Within PET-OMAD-S (machine-learned potential), Sc4InSnC2 (space group P-6m2) is found to have a C44 of 42.60 GPa, a Poisson's ratio νH in the Hill approximation of 0.242, a polycrystalline P-wave velocity of 5.461 km/s, a vt (polycrystal) of 3.186 km/s and a Debye temperature (elastic) of 402.1 K.

Within PET-OMat-S (machine-learned potential), Pb3In2Zn2P4 (space group #164) is found to have a C44 of 16.30 GPa, a Poisson's ratio νH in the Hill approximation of 0.311, a polycrystalline P-wave velocity of 3.324 km/s, a vt (polycrystal) of 1.739 km/s and a Debye temperature (elastic) of 201.4 K.

ReNi7 (space group #225) was studied in PBEsol, where its C44 equals 146.8 GPa, its Poisson's ratio νH in the Hill approximation equals 0.321, its polycrystalline P-wave velocity equals 5.872 km/s, its vt (polycrystal) equals 3.018 km/s and its Debye temperature (elastic) equals 453.9 K.

Within MACE-MPA-0 (machine-learned potential), ordered CdSe0.8Te0.2 (space group #139) is found to have a C44 of 21.39 GPa, a Poisson's ratio νH in the Hill approximation of 0.299, a polycrystalline P-wave velocity of 3.449 km/s, a vt (polycrystal) of 1.845 km/s and a Debye temperature (elastic) of 210.3 K.

Within MACE-MPA-0 (machine-learned potential), BaSrIn2P2 (space group P-3m1) is found to have a C44 of 22.43 GPa, a Poisson's ratio νH in the Hill approximation of 0.263, a polycrystalline P-wave velocity of 3.705 km/s, a vt (polycrystal) of 2.102 km/s and a Debye temperature (elastic) of 225.0 K.

BeCd2Se2Te (space group #156) was studied in MACE-MPA-0 (machine-learned potential), where its C44 equals 14.71 GPa, its Poisson's ratio νH in the Hill approximation equals 0.330, its polycrystalline P-wave velocity equals 3.751 km/s, its vt (polycrystal) equals 1.889 km/s and its Debye temperature (elastic) equals 209.2 K.

VNi2Si2 (space group #139) was studied in PBEsol, where its C44 equals 64.53 GPa and its largest on-site spin moment equals 0.761 μ_B.

Within SevenNet-l3i5 (machine-learned potential), MgZn2Se3 (space group #119) is found to have a C44 of 24.44 GPa, a Poisson's ratio νH in the Hill approximation of 0.344, a polycrystalline P-wave velocity of 4.118 km/s, a vt (polycrystal) of 2.007 km/s and a Debye temperature (elastic) of 230.3 K.